Simulation summary

Compound & Space group & Method & Remark & Ratio of bulk modulus to shear modulus & Longitudinal wave velocity [km/s] & Transverse speed of sound [km/s] & Debye velocity [km/s] & Characteristic Debye temperature Θ [K] & Minimum lattice thermal conductivity [W/(m K)] \\
\hline
orthorhombic strontium orthogermanate (Sr2GeO4) & Ama2 & r2SCAN meta-GGA & - & 2.22 & 5.11 & 2.71 & 3.03 & 362 & 0.94 \\
Tl3OCl & P63/mmc & r2SCAN+rVV10 & - & 3.87 & 2.19 & 0.96 & 1.08 & 110 & 0.26 \\
CaLaPtAu & Amm2 & r2SCAN meta-GGA & metallic, and in good metals electrons carry most of the heat & 2.86 & 3.32 & 1.62 & 1.82 & 185 & 0.42 \\
tetragonal Zn2Rh3Ru & P4/mmm & r2SCAN meta-GGA & metallic, and in good metals electrons carry most of the heat & 2.23 & 5.67 & 3.01 & 3.36 & 421 & 1.2 \\